Computed values

zinc-blende SiC, point defect Co<sub>i</sub>, -1 charge state, 1 × 10²⁰ defects per cm³, excluding phonon scattering by free carriers by HSE06 (partly with r2SCAN force constants) + T-matrix and Boltzmann transport (remark: the same calculation in r2SCAN missed its lab check on dopants that give free carriers; the defect's scattering is probably a little low; may not be converged in the phonon mesh) → lattice thermal conductivity at 300 K with defect scattering from force-constant changes only (defect mass neglected) 392 W/(m K)
monoclinic Ga<sub>2</sub>O<sub>3</sub>, point defect Cr<sub>Ga</sub>, octahedral Ga site, charge state +1, 2 unpaired electrons, no free-carrier scattering, 1×10²⁰ cm⁻³, axes b < c < a by PBEsol (partly with r2SCAN force constants) + T-matrix and Boltzmann transport (remark: the same calculation in r2SCAN missed its lab check on dopants that give free carriers; the defect's scattering is probably a little low; leaves out scattering by the defect's spin or reorientation; the change in the bonds probably reaches beyond the atoms calculated; sensitive to a small gap between the defect's levels) → κ<sub>ph</sub> (∥ a, 300 K) 11.6 W/(m K), lattice thermal conductivity along the b axis at 300 K 18.9 W/(m K), phonon thermal conductivity normal to the (001) plane at 300 K 15.3 W/(m K)
rhombohedral zinc indium gallium oxide ZnInGaO<sub>4</sub> (R3m, #160), point defect Au<sub>In</sub>, ordered host, 1×10²⁰ defects per cm³ in charge state 0 by HSE06 (partly with r2SCAN force constants) + T-matrix and Boltzmann transport (remark: the same calculation in r2SCAN missed its lab check; the real, disordered material conducts heat much less well) → 300 K lattice thermal conductivity k<sub>⊥c</sub> 23.7 W/(m K), κ<sub>L</sub> ∥ c at 300 K 15.9 W/(m K)